First-principles data

- tetragonal WSi2 (I4/mmm, No. 139), F_i, another low-energy site, F with 1 Si and 2 W neighbors, 1.04 Å from the nearest ideal Si lattice position: r2SCAN vibrational energy ħω of F in the fixed host (lowest of three modes) 42 meV, vibrational energy ħω of F in the fixed host (middle of three modes) 53 meV, vibrational energy ħω of F in the fixed host (highest of three modes) 64 meV
- Ti2AlN (P63/mmc), F migration by the interstitial mechanism, at the highest saddle for diffusion within the (001) plane, F next to 3 Al and 1 Ti: r2SCAN vibrational energy ħω of F in the fixed host (lower of two modes across the path) 25 meV, vibrational energy ħω of F in the fixed host (higher of two modes across the path) 44 meV